Calculated properties

* orthorhombic BCTSe [Ama2]: r2SCAN density 5.43 g/cm³, energy above competing phases -1 meV/atom, cohesive energy 3.78 eV/atom; vs experiment: density 5.501 g/cm³ (orthorhombic, calculated from X-ray cell)